compound; symmetry; case; theory; electron affinity χ [eV]
CdZnSSe; #160; (11-20) surface, 4.1 Å thick layer; PBEsol; 3.7
Ge2Bi3SbTe8; #6; freestanding sheet, 1-layer; rev-vdW-DF2; 4.3